DFT results

CH3CH(CH3)OH* → CH3CH(CH3)O* + H* on Ru(0001) already carrying 5.9 × 10¹⁴ CH3/cm², 1.02 nm² cell by r2SCAN+rVV10//rev-vdW-DF2 (remark: the same calculation in rev-vdW-DF2 missed its lab check on clean surfaces' barriers) => activation barrier from the adsorbed reactant 0.57 eV, energy of the transition state less that on the clean surface, both relative to the gas 0.23 eV
(CH3)3CNH2* → CH3C(CH2)(CH3)NH2* + H* on Ir(111) already carrying 2.9 × 10¹⁴ PF3/cm², 1.03 nm² cell by RPBE//rev-vdW-DF2 => activation barrier from the adsorbed reactant 1.17 eV, energy of the transition state less that on the clean surface, both relative to the gas 0.37 eV
the reaction SiH3Cl* → SiH3* + Cl* on Ni/Si-terminated NiSi(111) precovered with 1.3 iPr-amd per nm², 1.54 nm² cell, iPr-amd: N,N'-diisopropylacetamidinate by rev-vdW-DF2 (remark: this method missed its lab check on clean surfaces' barriers; an adsorbed state may be short-lived; only an estimate, as no saddle converged) => activation barrier from the adsorbed reactant 0.20 eV
reaction OH* → H* + O* on Ru/Si-terminated CsCl-type RuSi(110) precovered with 10.3 O per nm², 0.97 nm² cell by RPBE//rev-vdW-DF2 (remark: the surface itself rearranges; the layer rearranges into a lower form than its reference; the layer has a lower arrangement that the search missed; counts from the reactant's rearranged layer; may include a further rebuilding of the surface; the barrier may be too low, as DFT didn't follow the whole path) => activation barrier from the adsorbed reactant 1.41 eV